Simulation summary

Pb2PaCl8 (lead protactinium chloride) (C2/m, #12) by r2SCAN+rVV10 shifted to the HSE06 gap → long-wavelength refractive index 1.87, ε_∞ 3.48, refractive index at a wavelength of 589 nm 1.90, zero-frequency electronic birefringence Δn(0) 0.092, optical anisotropy Δn (589 nm) 0.099, ν_d 31
K3YSi2O7 (P63/mmc, #194) by DFT-r2SCAN → average Bader volume of K 19.3 Å³, average Bader volume of Y 12.2 Å³, average Bader volume of Si 2.8 Å³, average Bader volume of O 17.1 Å³
In2Te2Se (I41md, #109) by r2SCAN+rVV10 → average Bader volume of In 23.9 Å³, average Bader volume of Te 45.9 Å³, average Bader volume of Se 48.0 Å³
Tl2CeS2Br2 (I4/mmm, #139) by r2SCAN+rVV10 → energy above the convex hull 122 meV/atom, crystal binding energy relative to isolated atoms 3.91 eV atom⁻¹, crystallographic density D_x 5.57 g/cc, SOC-corrected formation energy -1.263 eV atom⁻¹
La5Sn2As (I4/mcm) by DFT-r2SCAN → La 5d contribution to N(E_F) in states per eV per La atom 1.03, La 4f contribution to N(E_F) in states per eV per La atom 0.092, Sn 5s contribution to N(E_F) in states per eV per Sn atom 0.017, Sn 5p contribution to N(E_F) in states per eV per Sn atom 0.14, As 4s contribution to N(E_F) in states per eV per As atom 0.018, As 4p contribution to N(E_F) in states per eV per As atom 0.11
CaLa4Te5 (calcium lanthanum telluride) (I4/mmm, #139) by r2SCAN+rVV10 → volume 33.4 Å³ per atom
Na4LiIO6 (C2/m) by DFT-r2SCAN → effective mass of electrons at an angle of 7° to [101] 0.48 m_e, electron mass parallel to the b-axis 0.63 m_e, effective mass of electrons at an angle of 6° to [10−1] 0.64 m_e
ordered NiI1.5Cl0.5 (C2/m, #12) by r2SCAN+U+rVV10 → average Bader volume of Ni 11.9 Å³, average Bader volume of I 38.8 Å³, average Bader volume of Cl 28.2 Å³
KTi4Cl11 (potassium titanium chloride) (P1, #1) by r2SCAN+U → average Bader volume of K 24.6 Å³, average Bader volume of Ti 10.4 Å³, average Bader volume of Cl 30.7 Å³
Ba3Ag4In4 (C2/m) by DFT-r2SCAN → computed electronic band gap 0.00 eV
InSb2Te4 (Cmcm) by DFT-HSE06 → computed electronic band gap 0.00 eV
Hf-Nb-Ir compound Hf2NbIr (P4/mmm, #123) by DFT-r2SCAN → magnitude of the Nb spin magnetic moment with spin-orbit coupling 0.21 Bohr magnetons
Rb2LiMnBr5 (rubidium lithium manganese bromide) (Cmc21, #36) by r2SCAN+U+rVV10 → Rb 4p orbital occupancy per atom 6.0, occupied Rb 4p band centre relative to the VBM -9.20 eV, Mn 3d orbital occupancy per atom 5.2, occupied Mn 3d band centre relative to the VBM -3.14 eV, Br 4p orbital occupancy per atom 5.7, occupied Br 4p band centre relative to the VBM -1.39 eV
Ta4AlC2S (P-6m2, #187) by DFT-r2SCAN → K_0 207 GPa
Mg-Ag-Au compound Mg6AgAu (P-6m2, #187) by DFT-r2SCAN → product of resistivity and electron mean free path along the least favourable axis 11.9 ×10⁻¹⁶ Ω m²
AgCd(SO4)2 (C2/m, #12) by DFT-r2SCAN → n-type DOS effective mass 6.1 m_e, CB effective density of states at 300 K 3.7e+20 cm⁻³, gap to the next-higher conduction band in the same spin channel 3.76 eV, hole effective mass 1.8 m_e, density-of-states mass m_d* for holes 1.8 m_e, effective density of states at the valence band edge at 300 K 6e+19 cm⁻³